According to HSE06@PBE, a two-dimensional (2D) nanosheet of indium(II) selenide (two layers, turned 180°, Se over Se) has a computed band gap E_g of 1.8 eV.
At the TPSS level, ZrNbN2 [P4/mmm] shows a computed band gap E_g of 0.0 eV.
At the HSE06@PBE level, a sheet of CdInAlS4 shows a computed band gap E_g of 2.0 eV.
At the DFT-PBEsol level, Ti2InN [P63/mmc] shows a computed band gap E_g of 0.0 eV. Experimentally, it has a band gap of 0 eV (Cr2AlC type, a metal, no gap).